Computed values

Q: What does r2SCAN+rVV10//rev-vdW-DF2 give for the surface reaction Al(CH3)F_ads → Al(CH3)_ads + F_ads on single-crystal Mo(110) (remark: the same calculation in rev-vdW-DF2 missed its lab check)?
A: The energy barrier for the surface reaction from the adsorbed initial state is 0.45 eV.

Task: estimate the r2SCAN result for the coincidence interface of IrAl(110) with Ta-terminated WC-type TaN(0001) (matched at 9:16 surface cells, rotated by 5.9°, TaN strained by -0.4% and -4.2%) (remark: not checked against measurements; an idealized interface; the partner is strained, as a thick film wouldn't be).
Answer: cleavage work within the IrAl film or substrate, leaving its interfacial layer attached 3.9 J/m^2